First-principles data

compound & symmetry & functional & remark & mixing energy relative to BaSrTi₂O₆ and BaSrZr₂O₆ in the Amm2 structure [meV atom⁻¹] \\
\hline
ordered Ba₀.₅Sr₀.₅Zr₀.₅Ti₀.₅O₃ & Pm & rigid-ion Morse (force field) & doubtful: the cell and its end members may not have kept one structure & 1.017 \\